When interstitial oxygen in a monoclinic ZrO2(010) stack between TiN(001) electrodes, enriched by 5.5 O per nm² (d = 2.5 Å from the electrode's outermost plane, interface 1, 9.2×10¹³ cm^-2) is calculated with LAK (remark: one site in one model; only its sign was checked against measurements), the Δφbn (positive if EWF rises) is 0.18 eV.